In2Pd4Ca3Sr (P1, No. 1) by DFT (LDA) → volume 22.1 Å^3/atom
HgCd3Te4 (P-43m, No. 215) by PBE+D3 → volume 34.5 Å^3/atom
ScGa2InN4 (P-42m, No. 111) by DFT-PBEsol → volume 13.0 Å^3/atom
BiSbS3 (R3m, No. 160) by PET-OMat-S+D3(BJ) (machine-learned potential) → volume 24.7 Å^3/atom